Calculated properties

Compound & Symmetry & Theory & Remark & Formation enthalpy [eV per atom] \\
\hline
orthorhombic IrCuAl$_{2}$ & Cmme, orthorhombic & WC & doubtful: it includes the strain energy of another functional's geometry & -0.67 \\
BaAuH3 & R3m & RPA@r2SCAN & - & -0.32 \\